Calculated properties

HSE12s gives ZrMoN2 (R-3) a density of states within about 0.4 eV of the Fermi level of 0.233 states/eV per atom.
r2SCAN gives Te(I) in RbCsBrI (P4/mmm, No. 123) (25% Te-doped) a net spin moment of the cell of 1 μB and a largest spin moment on one atom of 0.454 μB.
MACE-MPA-0+D3(BJ) (machine-learned potential) gives Cl substituting for Te (site 1 of 3) in Sr6SeTe5 (C2/m) (1 in 15) a substitution energy of -0.62 eV.
r2SCAN+rVV10 predicts that a (10-11) slab of Cr6ScGe6 (P6/mmm, No. 191) (7.6 Å slab) (remark: doubtful: the cells may be in different spin or electronic states, so their differences needn't come from the stated change) has a density of states within about 0.2 eV of the Fermi level of 0.577 states/eV per atom.